B3LYP-D4/C-PCM run on the second transition state in the aqueous cleavage of the Si-Si bond of Si(OH)-Si under the dimer of a nine-atom cage cut from Si(100) and capped with H (a cluster model of silicon) by F⁻, 3 further explicit waters, etchant at 1 mol/L, associative path; at this point: Si-Si breaks finished: Si–Si_LG distance (LG: leaving group) = 3.454 Å, magnitude of the unstable-mode frequency = 63 cm^-1
B3LYP-D4/C-PCM run on the intermediate in the aqueous oxidation of the Si-Si bond of Si(SiH3)(CH3)(OH)-SiH3 (a cluster model of silicon with carbon) by HO2⁻, 3 further explicit waters, etchant at 1 mol/L, multistep oxidation; at this point: adduct finished: Si–Si_LG distance (LG: leaving group) = 2.392 Å
B3LYP-D4/C-PCM run on first transition state in the aqueous cleavage of the Si-Si bond of Si(SiH3)(CH3)(OH)-SiH3 (a cluster model of silicon with carbon) by water, 3 further explicit waters, in pure water, direct path with no adduct; at this point: Si-O forms, Si-Si breaks and H transfer finished: Si–Si_LG distance (LG: leaving group) = 3.111 Å, magnitude of the unstable-mode frequency = 87 cm^-1, r(Si–O, forming) = 1.740 Å, angle between the forming bond and the leaving-group bond = 178 deg
B3LYP-D4/C-PCM run on second transition state in the aqueous cleavage of the Si-Si bond of Si(SiH3)F2-SiH3 (a cluster model of silicon) by HF, 3 further explicit waters, etchant at 1 mol/L, associative path; at this point: Si-Si breaks and 2 H transfers finished: Si–Si_LG distance (LG: leaving group) = 3.597 Å, magnitude of the unstable-mode frequency = 382 cm^-1
B3LYP-D4/C-PCM run on the second transition state in the aqueous cleavage of the Si-Si bond of Si(OH)-Si under the dimer of a nine-atom cage cut from Si(100) and capped with H (a cluster model of silicon) by OH⁻, 3 further explicit waters, etchant at 1 mol/L, associative path; at this point: Si-Si breaks finished: Si–Si_LG distance (LG: leaving group) = 3.081 Å, magnitude of the unstable-mode frequency = 76 cm^-1
B3LYP-D4/C-PCM run on the third transition state in the aqueous cleavage of the Si-Si bond of SiH2-SiH2 in the ring SiH2(SiH2)3 (a cluster model of amorphous silicon) by HF, 3 further explicit waters, etchant at 1 mol/L, associative path; at this point: 2 H transfers finished: Si–Si_LG distance (LG: leaving group) = 4.609 Å, magnitude of the unstable-mode frequency = 559 cm^-1
B3LYP-D4/C-PCM run on first intermediate in the aqueous cleavage of the Si-Si bond of Si(NH2)3-SiH3 (a cluster model of silicon-rich nitride) by HF, 3 further explicit waters, etchant at 1 mol/L, associative path; at this point: adduct finished: Si–Si_LG distance (LG: leaving group) = 2.360 Å, new Si–O bond length = 1.864 Å, angle between the newly bound group and the leaving group at the reaction center = 90 deg
B3LYP-D4/C-PCM run on intermediate in the aqueous oxidation of the Si-Si bond of SiH2(SiH3)-SiH3 (a cluster model of silicon) by H2O2, 3 further explicit waters, etchant at 1 mol/L, multistep oxidation; at this point: with the bond whole finished: Si–Si_LG distance (LG: leaving group) = 2.365 Å
B3LYP-D4/C-PCM run on first transition state in the aqueous cleavage of the Si-Si bond of SiH2(OH)-SiH2SiH3 (a cluster model of silicon) by water, 3 further explicit waters, in pure water, direct path with no adduct; at this point: Si-O forms, Si-Si breaks and H transfer finished: Si–Si_LG distance (LG: leaving group) = 3.087 Å, magnitude of the unstable-mode frequency = 92 cm^-1, r(Si–O, forming) = 1.706 Å, angle between the forming bond and the leaving-group bond = 166 deg
B3LYP-D4/C-PCM run on second intermediate in the aqueous oxidation of the Si-Si bond of SiF-Si at a corner of a ten-atom cage cut from silicon and capped with H, as on a (111) face (a cluster model of silicon) by HO2⁻, 3 further explicit waters, etchant at 1 mol/L, multistep oxidation; at this point: with the bond broken and a new group on the center finished: Si–Si_LG distance (LG: leaving group) = 3.816 Å, new Si–O bond length = 1.653 Å, angle between the newly bound group and the leaving group at the reaction center = 76 deg
B3LYP-D4/C-PCM run on first transition state in the aqueous oxidation of the Si-Si bond of Si(OH)3-SiH3 (a cluster model of silicon) by H2O2, no further explicit waters, etchant at 1 mol/L, multistep oxidation; at this point: Si-O forms and H transfer finished: Si–Si_LG distance (LG: leaving group) = 2.329 Å, magnitude of the unstable-mode frequency = 315 cm^-1, r(Si–O, forming) = 2.201 Å, angle between the forming bond and the leaving-group bond = 78 deg